DFT results

a single Cu adatom on Cu(110) under 1.5% of biaxial compression
functional: r²SCAN+rVV10
distance to the closest Cu atom at the energetically most favorable site: 2.34 Å
zad − z_top(clean) at the lowest-energy site: 1.12 Å
Bader charge at the lowest-energy site: -0.03 e
abs(ms) of the adatom from Hirshfeld partitioning, lowest-energy adsorption site: 0.00 μB